First-principles data

vdW-DF2 gives H2O on clean TiC(100) (undissociated, 0.82 molecules/nm²) a shortest bond from adsorbate O to surface Ti of 2.38 Å.